1. aluminum arsenide (AlAs) (F-43m), Al-site Cu at the 30° As-core Shockley partial, Burgers vector 1/6⟨112⟩, line along ⟨110⟩, glide plane (111), core structure: glide set, with its core atoms paired along the line, one defect per 16.1 Å of line: r2SCAN shortest interatomic distance to Cu at the core in charge state -1 2.41 Å, Löwdin Q(Cu), core site, charge state -1 0.80 e, local magnetic moment of Cu at the dislocation core, charge state -1 (Hirshfeld partitioning) 0.28 Bohr magnetons, distance of the lowest-energy site from the dislocation core centre, charge state -1 1.9 Å, Voronoi excess volume, before segregation, of its most favourable core site at charge -1 7.8 %